Crystal  Symmetry  System  Theory  Remark  Result  experiment
La₅GeS₄  I4/m  -  r²SCAN+rVV10  -  enthalpy of formation -2.2 eV per atom  -
Bi2MgTe4  R-3m  -  r2SCAN  -  calculated density 6.70 g/cm3; energy above the lowest-energy combination of other phases 21 meV/atom; cohesive energy 2.66 eV per atom  -
potassium tetrasilicate  P1̄  -  HSE06  -  theoretical electronic band gap 6.3 eV  -
Th₄Ge₃Sb  Cmmm  -  r2SCAN  -  theoretical electronic band gap 0.0 eV  -
ZnBeSi₂As₄  I4̄  Sb incorporated on the Si sublattice  r²SCAN, against HSE06's band edges  -  donor level below the CBM 0.55 eV; acceptor ionisation energy (E_A − E_V) 1.63 eV; deepest defect level measured from the nearest band edge 0.55 eV  -
AuBaSb  P6₃/mmc  -  r2SCAN  -  magnetic moment 0.0 μ_B/atom  -
TaS₅  Cmcm  -  r²SCAN+rVV10  -  volume 21 Å3/atom  -
AlBe₂AgTe₄  I4̄  -  r²SCAN+rVV10  -  volume 26 Å3/atom  -
CoRu3  P-6m2  -  r2SCAN  -  bulk modulus K 291 GPa  -
Rb3AgPb4  Pmmn  -  HSE06  -  theoretical smallest valence-to-conduction band separation at the same k-point 0.87 eV; theoretical E_g^SOC 0.70 eV  -
Ti₇Zn₈SiN₁₆  P1  -  PBEsol  -  volume 12 Å3/atom  -
Au₂Cu₃  P4/m  -  r2SCAN  -  volume 14 Å3/atom  -
Ni₃Co₂  I4/mmm  -  r2SCAN  -  shear modulus of elasticity 95 GPa; Young's modulus 251 GPa  Co0.4Ni0.6 (alloy, Fm-3m): Young's modulus 199.07 GPa (film, electrodeposited)
Ga₄Mg₈Sr  I4/mmm  -  BEEF-vdW  -  magnetic moment 0.0 μ_B/atom  -
CrB-type YGe(010) slab  Cmcm  -  r2SCAN  -  surface energy γ 1.0 J/m^2  -
Al₇In₈Cu₁₆BiSe₁₆S₁₆  P1  -  r²SCANh  -  theoretical electronic band gap 1.6 eV  -
PbAu3O6  R-3  -  r2SCAN  the magnetic order is undecided  magnetic moment 0.1 μ_B/atom  -
TlBa16Cu15O24  Cm  -  r²SCANh  -  magnetic moment 0.0 μ_B/atom  -
LaMgAg  P-62m  (21-31) surface  r2SCAN  -  surface energy γ 0.9 J/m^2  -
La₂NCl(0001) slab  R3̄m  slab: large  r2SCAN  -  r²SCAN adsorption energy of O -3.04 eV  -
Ba3YRu2O9  P63/mmc  (0001) surface  r2SCAN  -  r²SCAN adsorption energy of H -0.668 eV  -
cesium nickel ferrocyanide  Fm3̄m  -  r²SCAN+rVV10  -  enthalpy of formation -0.2 eV per atom  -
Ti₂CaBaO₆  Amm2  -  HSE06  -  theoretical smallest valence-to-conduction band separation at the same k-point 4.41 eV  -
Al₃₂C  Pm3̄m  nonmagnetic calculation  r2SCAN  -  enthalpy of formation 0.0 eV per atom  -